According to r2SCAN+rVV10, CsAgPu<sub>2</sub>S<sub>4</sub> (No. 63) has a V<sub>zz</sub> at the Cs nucleus of -3.58 ×10²¹ V/m², an EFG asymmetry parameter η at the Cs site of 0.50, a size of the Cs NMR quadrupolar coupling C<sub>Q</sub> of 0.297 MHz, a highest ν<sub>NQR</sub>(Cs) of 0.062 MHz, a V<sub>zz</sub> at the Ag nucleus of -4.18 ×10²¹ V/m² and an EFG asymmetry parameter η at the Ag site of 0.06.